DFT results

Calculations on HfI4 adsorbed on a full inhibitor layer of butanethiol (bound by BuSH → C4H9S* + ½ H2; 6.1 per nm²) on clean tungsten (110) surface (1.48 nm² cell) with r²SCAN+rVV10 (remark: not checked against measurements) yield a ΔE_ads for the molecularly adsorbed state (negative = stable) of -0.44 eV.
With transition-state theory on optB88-vdW//r²SCAN+rVV10, we obtain for the reaction Ru(EtCp)2 → C14H17Ru* + H* (by C-H scission, with the H going to the surface's O; Ru(EtCp)2 = bis(ethylcyclopentadienyl)ruthenium) at a full inhibitor layer of aniline (bound by aniline → C6H6N* + ½ H2; 4.0 per nm²) on Ru(0001)-(2×2)-O (0.25 ML, hcp sites) (1.76 nm² cell, gas at 10 Pa) (remark: not checked against measurements; the inhibitors move aside, over an unknown barrier; with estimated vibrations) a decadic logarithm of the rate coefficient in s⁻¹ for reaction out of the adsorbed state at 250 °C of -8.8.
Calculations on the reaction [C3H4F3S]* + Hf(NMe2)4 → NMe2* + [C3H4F3S]Hf(NMe2)3 (Hf(NMe2)4 = tetrakis(dimethylamido)hafnium) at a full inhibitor layer of CF3C2H4SH (bound by CF3C2H4SH + OH* → C3H4SF3* + H2O; 3.3 per nm²) on amorphous HfO2 surface with an OH density of 6.7 nm⁻² (1.19 nm² cell, gas at 10 Pa) with transition-state theory on ωB97M-V//r²SCAN+rVV10 (remark: not checked against measurements; from a constrained structure, not a true saddle; one patch of a glass that a learned potential made; with estimated vibrations) yield a log10 of the site-normalised net rate (s⁻¹) at 150 °C, parallel reactions not considered of -16.3, a log10 of the site-normalised net rate (s⁻¹) at 250 °C, parallel reactions not considered of -14.7 and a log10 of the site-normalised net rate (s⁻¹) at 350 °C, parallel reactions not considered of -13.6.
With transition-state theory on optB88-vdW//r²SCAN+rVV10, we obtain for the reaction C5H13O2Si* + H2O → C5H14O3Si + H* at a full inhibitor layer of trimethoxy(propyl)silane (bound by Si(nPr)(OMe)3 → SiC5H13O2* + CH3O*; 1.7 per nm²) on bare (100) face of TiN (1.78 nm² cell, gas at 10 Pa) (remark: r2SCAN+rVV10 missed its lab check on layers' densities and losses; its electronic state is in doubt; other bonds change too) a log10(k_rev/s⁻¹) at 250 °C of 2.7, an Arrhenius desorption energy E_des of the gaseous product, T = 250 °C of 1.19 eV and a log10 of the first-order rate constant for desorption of the gaseous product in s⁻¹ at 250 °C of 9.7.
Calculations on the reaction [C4H9S]* + HfCl4 → Cl* + [C4H9S]HfCl3 at a full inhibitor layer of butanethiol (bound by BuSH → C4H9S* + ½ H2; 5.9 per nm²), less one molecule per cell, on clean copper (100) surface (1.01 nm² cell) with r²SCAN+rVV10 (remark: the reference layer relaxed to a lower form) yield a TS bond length of the reacting Hf–S pair of 2.47 Å, a TS bond length of the reacting Hf–Cl pair of 3.74 Å and a TS bond length of the reacting Cl–Cu pair of 2.26 Å.
With rev-vdW-DF2//r²SCAN+rVV10, we obtain for the reaction [C8H17S]* + MoO2Cl2 → Cl* + [C8H17S]MoO2Cl at a full inhibitor layer of 1-octanethiol (bound by OctSH → C8H17S* + ½ H2; 5.9 per nm²), less one molecule per cell, on clean molybdenum (110) surface (1.54 nm² cell) (remark: not checked against measurements; the reference layer relaxed to a lower form; the top may be a constrained point on the way into the layer) a transition-state level, with the zero of energy at the separated reactants of 0.12 eV.
Calculations on the reaction Ru(tmm)(CO)3 → Ru(tmm)(CO)2* + CO (Ru(tmm)(CO)3 = tricarbonyl(trimethylenemethane)ruthenium) at a full inhibitor layer of butylphosphonic acid (bound by BuPO3H2 + OH* → PC4H10O3* + H2O; 3.8 per nm²) on model ruthenium native oxide, disordered RuO2 on Ru(0001), OH density 3.8 per nm² (1.57 nm² cell, gas at 10 Pa) with transition-state theory on optB88-vdW//r²SCAN+rVV10 (remark: not checked against measurements; from a constrained structure, not a true saddle; its electronic state is in doubt; one patch of a glass that a learned potential made; the final products' energy is unknown; with estimated vibrations) yield a log10 of the site-normalised net rate (s⁻¹) at 150 °C, parallel reactions not considered of -41.8, a log10 of the site-normalised net rate (s⁻¹) at 250 °C, parallel reactions not considered of -34.0 and a log10 of the site-normalised net rate (s⁻¹) at 350 °C, parallel reactions not considered of -28.7.
Calculations on the reaction [C6H5O]* + Ru(tmm)(CO)3 → [C6H5O]Ru(tmm)(CO)2* + CO (Ru(tmm)(CO)3 = tricarbonyl(trimethylenemethane)ruthenium) at a full inhibitor layer of phenol (bound by phenol + OH* → C6H5O* + H2O; 4.1 per nm²), less one molecule per cell, on amorphous SiO2 surface with an OH density of 4.1 nm⁻² (1.45 nm² cell) with r²SCAN+rVV10 (remark: not checked against measurements; from a constrained structure, not a true saddle; one patch of a glass that a learned potential made; the slab has a lower form) yield a transition-state level, with the zero of energy at the separated reactants of 1.90 eV and a barrier height measured from the adsorbed state of 2.53 eV.